compound  symmetry  case  method  remark  result
ordered Hf0.5Zr0.5O2  #7  W-on-Hf substitution paired with a Mg-on-Hf substitution (WHf–MgHf), polar orthorhombic phase, Hf and Zr in alternate (001) planes, charge -2, spin 1, about C1 symmetry, nucleus: Hf with 7 O at 2.05 to 2.25 Å, 3.53 Å from the atom with the most spin  PBEsol on HSE06 geometries  hardly checked against measurements for such a metal; the isotropic part lacks core polarization  A_iso(¹⁷⁷Hf) 4.22 MHz; axial part (A∥ − A_iso)/2 of the ¹⁷⁷Hf hyperfine tensor 0.30 MHz
Si3N4 (silicon nitride)  #159  α-Si3N4-type structure, in tension along [2-1-10], other stresses relaxed  PBEsol  -  true stress at 1% tensile strain 3.32 GPa; true stress at 2.5% tensile strain 8.26 GPa; true stress at 5% tensile strain 16.3 GPa; true stress at 7.5% tensile strain 24.0 GPa; true stress at 10% tensile strain 31.2 GPa; true stress at 12.5% tensile strain 37.7 GPa
amorphous phase of In-Ga-Zn-O with 2:1:2 cation stoichiometry  -  O atom (bonded to 2 In, 1 Ga and 1 Zn; 3.23 Å from the defect) at interstitial H (charge +1; as a hydroxyl; nearest metals Zn at 2.5 Å, Zn at 2.6 Å, In at 2.8 Å, In at 2.8 Å and In at 3.2 Å)  LAK on r2SCAN geometries  such values missed their lab check; a learned potential made the glass; includes a lasting rearrangement of the glass  ¹⁷O quadrupole coupling C_Q (eQV_zz/h) -3.21 MHz
Fe_6 on clean AlN(10-10)  -  lowest heaped or upright form  r2SCAN+rVV10  -  shortest Fe-Fe distance in the cluster 2.29 Å; minimum distance to surface N atoms 1.91 Å; net Bader charge of the cluster 0.58 e; cluster net spin magnetic moment from Hirshfeld analysis 20.0 Bohr magnetons; adhesion energy of the cluster to the support, without cluster relaxation energy (positive = attractive) 9.83 eV
HCl(ads) → Cl(ads) + H(ads) on Al/Rh-terminated RhAl(110) with a preadsorbed Cl coverage of 6.9 nm⁻²  -  1.01 nm² cell  harmonic transition-state theory on r2SCAN+rVV10//rev-vdW-DF2  the same calculation in rev-vdW-DF2 missed its lab check on clean surfaces' barriers; an adsorbed state may be short-lived  log10 of the forward rate coefficient in s⁻¹ at 200 °C 10.4; log10 of the forward rate coefficient in s⁻¹ at 300 °C 10.9; log10 of the forward rate coefficient in s⁻¹ at 400 °C 11.2
reaction Hf(NH3)CpCl2* → HfCpCl2* + NH3* on Hf/N-terminated HfN(100)  -  -  rev-vdW-DF2  this method missed its lab check  activation energy from the adsorbed reactant 0.14 eV
bare Ag(111)  -  ordered monolayer of the phosphonic acid C8H19O3P (R-PO(OH)2 → RPO3* + H2, R = octyl), 3.47 molecules per nm², 1 per cell  r2SCAN+rVV10 on rev-vdW-DF2 geometries  not checked against measurements  energy change per molecule on reaction of the gas with the uncoated surface (negative if energy is released) -0.79 eV; work function of the bare surface 4.51 eV
surface reaction RuCl2(CO)3* + Al* ⟶ RuCl(CO)3* + AlCl* on the Ru(0001) slab  -  -  harmonic transition-state theory on rev-vdW-DF2  this method missed its lab check on barriers; a ligand is bound by another atom than usual  log10 of the reverse reaction rate per site in s⁻¹ at unit coverages and 300 °C 2.3
CoTi  #221  C interstitial (C_i), most stable site, C next to 2 Co and 4 Ti, C taken from CH4 with release of H2  RPBE on rescaled r2SCAN geometries  not checked against measurements; run without spin, though r2SCAN and PBEsol would make the crystal ferromagnetic  energy of solution ΔE_sol (ZPE not included) 0.60 eV; dissolution energy with r2SCAN zero-point correction 0.07 eV
surface step MoF6* + SiI3* → MoF5* + SiFI3* on the silicon-terminated (110) face of Mo5Si3  -  -  harmonic transition-state theory on optB88-vdW//rev-vdW-DF2  the same calculation in rev-vdW-DF2 missed its lab check on barriers; the path may rise further; a much lower path may exist; only an estimate, as no saddle converged; further bonds break past the saddle  log10 of the forward rate constant in s⁻¹ at 200 °C, per site at unit coverages 2.3; log10 of the forward rate constant in s⁻¹ at 300 °C, per site at unit coverages 4.2; log10 of the forward rate constant in s⁻¹ at 400 °C, per site at unit coverages 5.5; log10 of the reverse reaction rate per site in s⁻¹ at unit coverages and 300 °C 3.0
RuAl(110) slab with Al/Ru termination carrying adsorbed Al(N(CH3)2)F2  -  -  rev-vdW-DF2  this method missed its lab check  adsorption energy (negative values indicate binding) -2.32 eV; E_f [Al(s)/CH4(g)/NH3(g)/HF(g)/H2(g) references] -3.31 eV
Sb_5 on clean TaC(100)  -  lowest form found, unreacted with the surface  PBEsol  the same calculation in r2SCAN+rVV10 missed its lab check  cluster binding energy per atom vs. separated adatoms on the surface (positive = bound) -0.28 eV; binding energy of one atom to the rest of the adsorbed cluster, relative to an isolated adatom (positive if bound) -0.17 eV; energy released per atom on forming the adsorbed cluster from free gas-phase atoms (positive if exothermic) 3.32 eV
Si-doped wurtzite Al0.75Sc0.25N with Si on 6.25% of cation sites and charge-compensating vacancies on 2.08% of cation sites  -  (0001) film at 0% biaxial strain, one quasi-random Al32Sc12Si3N48 cell, lowest unconstrained path found for polarization reversal in 48 formula units  r2SCAN  not checked against measurements  transition-state energy for polarization switching, relative to the initial polar state 69.5 meV per formula unit
monoclinic hafnia  -  Sn-on-Hf substitution paired with a N-on-O substitution (SnHf–NO), charge 0, spin 1/2, on the O site with 3 Hf at a mean 2.08 Å, about C1 symmetry, nucleus: Hf with 6 O at 2.04 to 2.25 Å and 1 N at 2.19 Å, 2.19 Å from the atom with the most spin  PBEsol on HSE06 geometries  this charge is never the stable one; the isotropic part lacks core polarization  A_iso(¹⁷⁷Hf) -20.3 MHz; axial part (A∥ − A_iso)/2 of the ¹⁷⁷Hf hyperfine tensor -0.60 MHz
Nb4N3  I4/mmm  Pt on N's site, the lowest of the inequivalent sites  r2SCAN  not checked against measurements  solution energy of Pt relative to bulk Pt and N2 6.60 eV
clean InP(111)A-(2×2) surface  -  reaction H2S(g) → SH* + H* (dissociative adsorption; SH goes to the In atom and H to the P atom) at two bonded surface atoms (bare In and bare P), 1.80 nm² cell  r2SCAN+rVV10  not checked against measurements  pre-reaction adsorption energy, negative when bound -0.45 eV; reaction energy ΔE, separated reactants → product -1.02 eV
N2O(ads) → NO(ads) + N(ads) on Rh(111) at an O precoverage of 9.9 nm⁻²  -  1.01 nm² cell  rev-vdW-DF2  this method missed its lab check on clean surfaces' barriers; the barrier may be far too high, as the path may not begin at the reactant's lowest pose; the layer rearranges into a higher form than its reference, and a lower one may exist; the search may have missed a lower arrangement of the layer; the saddle is mainly another motion than the bond's breaking  activation energy from the adsorbed reactant 1.48 eV; TS energy vs. gas-phase reactant 1.26 eV
H loss from adsorbed Si3H8 to give SiH3SiH2SiH2* and H* on the Ni/Si termination of NiSi(111) after preadsorption of 6.9 Cl atoms nm⁻²  -  1.16 nm² cell  rev-vdW-DF2  -  length of the breaking Si-H bond in the transition state 2.09 Å; transition-state imaginary-mode wavenumber with immobile slab atoms, sign dropped 493 cm^-1; total net Bader charge of the adsorbed species in the TS geometry 0.04 e; ΔZPE‡ (forward) -0.09 eV
wurtzite Al0.67Sc0.33N co-doped with Mg (2.08% of cation sites) and Si (2.08% of cation sites)  -  stress-free, one quasi-random Al30Sc16SiMgN48 cell, single domain  r2SCAN+rVV10  not checked against measurements  piezoelectric stress coefficient e33 2.51 C/m²; piezoelectric stress coefficient e31 -0.73 C/m²; piezoelectric stress coefficient e15 -0.25 C/m²; effective thin-film piezoelectric coefficient e31,f -2.33 C/m²
hydrogen-terminated silicon (111) with one Si-H bond per top-layer atom  -  etch step (*Si)3Si(CH3) + HF(g) → (*Si)2SiF(CH3) + *SiH (HF breaking the Si-Si back bond), 1.15 nm² cell  transition-state theory on HSE06-D3(BJ)//r2SCAN+rVV10  r2SCAN+rVV10 missed its lab check on barriers; a lower path may exist  log10 of the reaction rate per free site in s⁻¹ from the gas phase at 1 Torr and 25 °C -30.8; log10 of the reaction rate per free site in s⁻¹ from the gas phase at 1 Torr and 250 °C -16.3; log10 of the reaction rate per free site in s⁻¹ from the gas phase at 1 Torr and 600 °C -8.5; log10 of the rate constant in s⁻¹ for passage from the adsorbed state through the TS at 25 °C -24.6
Ti3SiC2 (titanium silicocarbide)  #194  vacancy-mediated Zn diffusion, on Si's site, paired with a vacancy of Si  optB86b-vdW on r2SCAN geometries  the same calculation in r2SCAN missed its lab check; diffusion in real samples may be far faster  activation energy of diffusion with equilibrium vacancies, referenced to bulk Si 3.13 eV
MoP (molybdenum phosphide)  #187  freestanding 1.13-nm-thick (11-20)-oriented thin film, 7 atomic layers, with 5.6 O atoms/nm² adsorbed in an ordered layer on the top face, 300 K, current along [1-100]  PBEsol on rescaled r2SCAN geometries  not checked against measurements; functionals differ widely on its moments  width-normalized ballistic conductance at ΔEF = -0.2 eV 4.57 G₀/nm; width-normalized ballistic conductance at ΔEF = -0.1 eV 4.11 G₀/nm; width-normalized ballistic conductance at ΔEF = +0.1 eV 3.84 G₀/nm; width-normalized ballistic conductance at ΔEF = +0.2 eV 3.63 G₀/nm
the gas-phase protolysis Al(C2H5)3 + CH3CH2OH → Al(CH3CH2O)(C2H5)2 + C2H6  -  -  transition-state theory with Eckart tunneling on r2SCAN-D4//ωB97X-D3(BJ)  the same calculation in ωB97M-V missed its lab check on rates; overstated, as the saddle lies below the reactants  log10(k∞/cm³ molecule⁻¹ s⁻¹) at 100 °C -9.9; log10(k∞/cm³ molecule⁻¹ s⁻¹) at 200 °C -10.9; log10(k∞/cm³ molecule⁻¹ s⁻¹) at 300 °C -11.6; log10(k∞/cm³ molecule⁻¹ s⁻¹) at 400 °C -12.1
Ga dangling bond (backed by two As and one O) with Si in place of the Ga near the interface of Al2O3 on Ga-terminated GaAs(001)  -  0.7 Å into the GaAs from interface 1, the upper cation-terminated (001) face of GaAs against Al2O3  TASK  one site in one model; shallow levels aren't counted; the defect moves or rebonds away from this site  preferred charge state in the p-type limit (Fermi level at the GaAs VBM) 2 e; stable charge state for the Fermi level at the GaAs conduction band minimum 0.00 e
gas-phase ligand exchange Ta((CH3)3CN)(N(CH3)2)3 + BH3 → TaH((CH3)3CN)(N(CH3)2)2 + BH2N(CH3)2  -  -  ωB97M-V//ωB97X-D3(BJ)  not checked against measurements  enthalpy of the singlet transition state for step 2 of 2 relative to the separated reactants at 298 K -84.0 kJ mol⁻¹
Ge(100)-p(2×2) (clean, buckled dimers)  -  C atom (bonded to H and 2 C; one of 4 alike) of intact adsorbed benzotriazole, coverage 0.78 per nm²  r2SCAN on r2SCAN+rVV10 geometries  -  atoms-in-molecules (AIM) charge on C in the ground state 0.07 e; range of initial-state C 1s core-level shifts among like atoms (max − min) 0.29 eV
H interstitial near the interface of pseudomorphic Al0.5Ga0.5N with GaN(0001)  -  2.7 Å into the GaN from interface 1, the Ga face, (0001), of GaN against Al0.5Ga0.5N, bonded to 1 N at charge +1, bonded to 3 Ga at charge -1, Fermi level at the VBM of GaN, against H2 molecules  HISS  one site in one model; not checked against measurements  formation energy of the 0 charge state 3.13 eV; formation energy of the -1 charge state 5.56 eV
P substituting for Si near the interface of SiO2 on Si3N4  -  0.9 Å into the amorphous SiO2 from interface 2, at a site bonded to 1 N + 3 O  TASK  one site in one model; the same calculation in HSE06 missed its lab check  effective correlation energy U_eff at charge state 0 -0.21 eV
fluorinated MgO(111), with 13.1 bridging F per nm²  -  recoil ejection of Mg from the surface, kick along the outward normal to the Mg atom, which has 3 Mg-O and 3 Mg-F bonds to the surface and lies 0.96 Å below the highest atom, 0.91 nm² cell at 0 K, one trajectory after a recoil of 16.58 eV  r2SCAN molecular dynamics  -  magnetic moment from the spin density inside the Mg's atomic spheres at a simulation time of 37.94 fs 0.11 Bohr magnetons; magnetic moment from the spin density inside the Mg's atomic spheres at a simulation time of 45.22 fs 0.17 Bohr magnetons; magnetic moment from the spin density inside the Mg's atomic spheres at a simulation time of 55.34 fs 0.23 Bohr magnetons; magnetic moment from the spin density inside the Mg's atomic spheres at a simulation time of 66.87 fs 0.19 Bohr magnetons; magnetic moment from the spin density inside the Mg's atomic spheres at a simulation time of 77.29 fs 0.15 Bohr magnetons
atomic Si adsorbed on Si-terminated Mo3Si(110) precovered with 14.8 Si per nm²  -  1.35 nm² cell  optB88-vdW//rev-vdW-DF2  the same calculation in rev-vdW-DF2 missed its lab check on clean surfaces; the layer has a lower arrangement that the search missed  ΔE_form (ref. SiH4(g) and H2(g)) 0.36 eV; ΔΔE_ads vs. clean surface (positive = weaker binding) 0.75 eV
pristine cobalt (0001) substrate  -  intact adsorbed HfBr4, coverage 1.19 per nm²  r2SCAN on r2SCAN+rVV10 geometries  -  adsorbate-modified work function 4.59 eV
polar orthorhombic (Pca21) Hf0.75Zr0.25O2 with Sc on 12.5% of the cation sites and compensating vacancies on 3.12% of the O sites  -  stress-free, one quasi-random Hf21Zr7Sc4O62 cell, single domain, axis 1 the long one and 3 along the polarization as counted from fluorite  r2SCAN+rVV10  -  C33 at fixed internal atomic coordinates 449 GPa